Simulation summary

crystal; space group; method; mean atomic volume [Å^3/atom]
intermetallic Zn2HgSn; #8; MACE-MPA-0 (machine-learned potential); 21.7
antiperovskite CCo3Mg; #221; PBE; 10.7
magnesium tin oxide (MgSnO2); #129; PBE+D3(BJ); 14.5
intermetallic RhAg4; #87; PBEsol; 15.9